First-principles data

DD-PBE0 on HSE06 geometries predicts that interstitial Au in monoclinic HfO2 (P21/c) (charge +2, spin 1/2, about Ci symmetry, nucleus: Hf with 7 O at 2.02 to 2.32 Å, 3.32 Å from the atom with the most spin, mean of 2 alike) (remark: hardly checked against measurements for such a metal; this charge is never the stable one; the isotropic part lacks core polarization) has a ¹⁷⁷Hf Fermi contact hyperfine interaction of -3.28 MHz and a dipolar ¹⁷⁷Hf hyperfine coupling constant T (A∥ = a_iso + 2T) of -0.10 MHz.